Computed values

| Compound | Space group | System | Theory | Remark | Result |
|---|---|---|---|---|---|
| substitutional N on an O site near the amorphous HfO₂/amorphous In₂O₃ interface | - | z = 2.3 Å into amorphous In₂O₃, with z = 0 at interface 1 | HSE06 | one site in one model; a metastable level; the glass itself may hold the carrier; includes a wider rearrangement of the stack; this method missed its lab check | trap energy ET − EV for the +3/+2 transition, with respect to the a-In₂O₃ valence band 1.53 eV; trap energy ET − EV for the 0/-1 transition, with respect to the a-In₂O₃ valence band 1.89 eV |
| Sr replacing Al in the Mo(110) / a-Al₂O₃ / Mo(110) stack with 6.2 O atoms per nm² in excess | - | 2.4 Å from the outer electrode plane, interface 1, nearest neighbours 5 O, 8.9×10¹³ per cm² | PBEsol | one site in one model; not checked against measurements | formation energy at the electrode's Fermi level (against fcc Sr and fcc Al) 1.31 eV |
| a shorted capacitor of polar (Pca21) Hf0.5Zr0.5O2 (001) between Ti-ended TiN(111) electrodes | - | 8 cation planes thick, ordered alloy, rock-salt TiN strained to fit the film, abrupt single-domain model, polarization counted from cubic fluorite, with Hf in place of all the outermost cations at its top interface, polarized away from the top interface, planes counted from the interface that the polarization points away from | r²SCAN+rVV10 | not checked against measurements; the film became distorted at an interface | electronic density of states D(EF) in cation layer 7 0.069 per eV per cation; electronic density of states D(EF) in cation layer 8 0.34 per eV per cation |
| the gas-phase oxidative addition Rh(Me-amd)(CO)2 + N2H4 → Rh(Me-amd)(NH2)2(CO)2 | - | Me-amd: N,N'-dimethylacetamidinate | transition-state theory with Eckart tunneling on r²SCAN-D4//ωB97X-D3(BJ) | the same calculation in ωB97M-V missed its lab check on rates; spin-contaminated; may be far slower at low pressure | log10 of the bimolecular rate constant in cm³/(molecule·s) at 100 °C (high-pressure limit) -37.7; log10 of the bimolecular rate constant in cm³/(molecule·s) at 200 °C (high-pressure limit) -32.9; log10 of the bimolecular rate constant in cm³/(molecule·s) at 300 °C (high-pressure limit) -29.7; log10 of the bimolecular rate constant in cm³/(molecule·s) at 400 °C (high-pressure limit) -27.4 |
| a C vacancy with added 3 H near the interface of SiO2 on the polar faces of 4H-SiC | - | 3.8 Å into the 4H-SiC from interface 1, the Si face, (0001), of 4H-SiC against SiO2 | HSE06 | one site in one model; this method missed its lab check | thermodynamic transition level ε(+1/0) relative to the 4H-SiC valence band maximum 1.99 eV; thermodynamic transition level ε(0/-1) relative to the 4H-SiC valence band maximum 2.51 eV |
| cubic indium oxide | - | indium-site zirconium paired with interstitial fluorine, charge +1, spin 1/2, on the In site with 6 O at a mean 2.19 Å, about C1 symmetry, nucleus: In with 6 O at 2.09 to 2.23 Å, 2.13 Å from the atom with the most spin | PBEsol on HSE06 geometries | a lower, rearranged state exists; the isotropic part lacks core polarization | ¹¹⁵In isotropic hyperfine constant -95.9 MHz; anisotropic ¹¹⁵In hyperfine interaction constant b (A∥ = a + 2b) -1.88 MHz |
| RuTi | Pm3̄m, #221 | ruthenium-site silicon | r²SCAN | - | net Bader charge of silicon -1.12 e; magnetic moment on the Si atom 0 μB; V_rel 0.0 Å³; shortest Si-Ti interatomic distance 2.69 Å; shortest Si-Ru interatomic distance 3.02 Å |
| an O vacancy with added 2 F near the interface of orthorhombic Hf0.5Zr0.5O2(100) on amorphous Al2O3 | - | 0.7 Å into the amorphous Al2O3 from interface 1 | TASK | one site in one model; shallow levels aren't counted | stable charge state with the Fermi level at the VBM of orthorhombic Hf₀.₅Zr₀.₅O₂ 2 e; favoured charge state with the Fermi level at the conduction band edge of orthorhombic Hf₀.₅Zr₀.₅O₂ 0.00 e |
| F⁻-induced Si–O bond scission of SiH₃-OH in water | - | 3 additional explicit water molecules, 1 M etchant, associative mechanism | PBE0-D3(BJ)/SMD//B3LYP-D4 | this method missed its lab check; the change with temperature is unreliable; rough, as its top isn't a saddle | per-bond log10 TST rate (rate in s⁻¹) for 1 M etchant at T = 80 °C -0.2 |
| the aqueous cleavage of the Si-O bond of Si(NH2)3-OSiH3 (a cluster model of silicon oxynitride) by OH⁻ with N(CH3)4⁺ | - | 3 further explicit waters, etchant at 1 mol/L, its parts already together, associative path | r²SCAN-D4/SMD//B3LYP-D4 | this method missed its lab check | Gibbs energy change ΔG for forming the prereaction complex from the separated reactants at 25 °C 15.8 kJ/mol; ΔG at 25 °C from the separated reactants to the first transition state (Si–O bond formation with hydrogen transfer) 55.0 kJ/mol; relative Gibbs energy of the intermediate adduct (25 °C, separated reactants taken as zero) 18.3 kJ/mol; Gibbs free energy of TS2 (Si–O bond cleavage) relative to the separated reactants at 25 °C 36.9 kJ/mol; ΔG of the product complex vs. separated reactants (25 °C) -15.3 kJ/mol |
| reconstructed bare monoclinic HfO₂(001) with O then replaced by 2 Cl at 2.8 per nm² | - | recoil ejection of HfCl from the surface, outward normal recoil of the entire HfCl group, E = 12.06 eV (3 Hf-O + 1 Hf-Cl bonds to the substrate, Hf depth 2.27 Å from the topmost atom), 1.06 nm² lateral cell, 0 K, 1 trajectory | r²SCAN molecular dynamics | may be off, as the trajectory didn't conserve energy well | HfCl₂O desorption angle, measured from the normal as it comes clear 42 °; translational kinetic energy of HfCl₂O parallel to the surface at the moment of escape 0.75 eV; rovibrational kinetic energy of HfCl₂O as it clears the surface 0.74 eV; E_kin of the slab at the instant the ejected HfCl₂O clears the surface 1.86 eV; maximum atomic displacement in the slab as the HfCl₂O clears the surface 0.74 Å |
| perovskite BaTiO3 with 1 Ca for Ba and 1 Zr for Ti in 8 formula units | - | one quasi-random cell, stress-free, space group R3m | r²SCAN+rVV10 | not checked against measurements | mean distance between barium and its coordinating neighbours 2.843 Å; minimum bond length around Ba 2.751 Å; effective number of nearest neighbors around Ba 11.9; largest deviation of Ba from its ideal lattice site 0.11 Å; mean distance between calcium and its coordinating neighbours 2.659 Å; minimum bond length around Ca 2.465 Å |
| substitutional fluorine impurity (F_O) in an amorphous oxide of Ga and Zn in the atomic ratio 1:2 | - | site: O, original bond lengths: O–Ga 1.89 and 1.95 Å, O–Zn 2.09 and 2.15 Å | DD-PBE0 | a learned potential made the glass; not checked against measurements; one site in one model; may include the glass's own relaxation | (+/-) transition level below the conduction band 0.34 eV |
| amorphous SiO₂ surface model (OH coverage = 4.1 nm⁻²) | - | band of the O-H stretch of hydrogen-bonded OH bonded to Si (the lower in wavenumber of 2 such; one mode per cell) at the reacting site after the step O-H* + O-Ru(C5H5)* → (O)2Ru* + CpH (earlier: RuCp2 binds at O-H and loses Cp as CpH), lateral cell size 1.5 nm² | r²SCAN+rVV10 | one small patch, and a learned potential made the glass; the product may have lower forms | average length of the stretching bonds 0.978 Å; Cartesian interatomic force constant along the bond 41.4 eV/Å²; length of the H···O hydrogen bond 1.72 Å |
| reaction AlH(CH3)2* → AlH(CH3)* + CH3* on Al-terminated θ-CuAl2(001) precovered with 3.8 (Cp) per nm² | - | simulation cell of 1.83 nm² in the surface plane | RPBE//rev-vdW-DF2 | the barrier may be far too high, as the path may not begin at the reactant's lowest pose; the saddle has no imaginary mode on a rigid slab; the surface itself rearranges; the layer rearranges into a higher form than its reference, and a lower one may exist; the search may have missed a lower arrangement of the layer; it binds differently on the clean surface; the clean surface's cell may differ in width | TS energy shift, covered minus clean surface, gas-referenced 2.57 eV |
| amorphous In-Zn oxide (In:Zn = 1:2) | - | H atom (neighbours Zn at 1.63 Å (which has 3 O), Zn at 1.75 Å (3 O); nearest O at 2.62 and 2.75 Å) at an O vacancy holding one H (charge 0; as H on metal; the missing O was bonded to 1 In and 3 Zn; nearest metals Zn at 2.0 Å, Zn at 2.3 Å, Zn at 2.3 Å, In at 2.4 Å and Zn at 2.7 Å) | LAK on r²SCAN geometries | not checked against measurements; a learned potential made the glass; it may ionize in a larger cell; this form is never the stable one in HSE06 | isotropic ¹H HFCC 28 MHz; ¹H hyperfine interaction along the principal axis of weakest coupling 24.5 MHz; principal value of A(¹H) with the second-largest magnitude 24.9 MHz; largest-magnitude eigenvalue of the ¹H hyperfine matrix 34.5 MHz |